DFT results

formula	system	theory	remark	nuclear quadrupole coupling constant C_Q of ¹⁷O [MHz]
InGaZnO4 in the amorphous phase	O atom (bonded to 1 In and 2 Ga; 2.66 Å from the defect) at an O vacancy holding one H (charge +1; as H on metal; the missing O was bonded to 3 In and 1 Ga; nearest metals Ga at 1.9 Å, In at 2.2 Å, In at 2.4 Å, In at 2.6 Å and Ga at 3.6 Å)	LAK on r2SCAN geometries	such values missed their lab check; a learned potential made the glass	4.91